Computed values

OFR2 run on PbTa7O9 [P4/mmm] finished: E_f = -2.11 eV atom⁻¹
hybrid DFT (HSE06) run on Li2CdSn [F-43m] finished: E_f = -0.36 eV atom⁻¹
DFT-LDA run on indium sesquitelluride [P3m1] (remark: doubtful: it includes the strain energy of another functional's geometry) finished: E_f = -0.02 eV atom⁻¹; vs observed: In2Te3 (F-43m): formation enthalpy = -47.4 kcal/mol (298 K, combustion calorimetry)
PET-OMAD-S (machine-learned potential) run on TlRhS2 [R3m] finished: E_f = -0.47 eV atom⁻¹
DFT (PBEsol) run on BaCu2O3 [Cmmm] finished: E_f = -1.37 eV atom⁻¹
PET-OMat-S (machine-learned potential) run on LiYbAu2P2 [P-3m1] finished: E_f = -0.72 eV atom⁻¹
DFT (PBEsol) run on Ca2LaNbO6 [P2_1/c] finished: E_f = -3.15 eV atom⁻¹
vdW-DF-C09 run on Y2Bi4O9 [C2/m] (remark: doubtful: it includes the strain energy of another functional's geometry) finished: E_f = -2.23 eV atom⁻¹
SevenNet-l3i5 (machine-learned potential) run on BaSrCdP2 [Cmc2_1] finished: E_f = -0.93 eV atom⁻¹
DFT (PBEsol) run on InGaAl3Sb5 [Cm] finished: E_f = -0.10 eV atom⁻¹
DFT (r2SCAN) run on HfV3Ga2C2 [P3m1] finished: E_f = -0.62 eV atom⁻¹
DFT-LDA run on Ge2ZrSnO6 [Pm] (remark: doubtful: it includes the strain energy of another functional's geometry) finished: E_f = -2.20 eV atom⁻¹
DFT (PBEsol) run on La3O4At [P4/mmm] finished: E_f = -3.26 eV atom⁻¹
PET-OMat-S (machine-learned potential) run on SrNiCoSn2 [P4/nmm] finished: E_f = -0.29 eV atom⁻¹
DFT (PBEsol) run on Mg3NbIr4 [I4/mmm] finished: E_f = -0.42 eV atom⁻¹
hybrid DFT (HSE06) run on Au2CdGeS4 [I-42m] finished: E_f = -0.25 eV atom⁻¹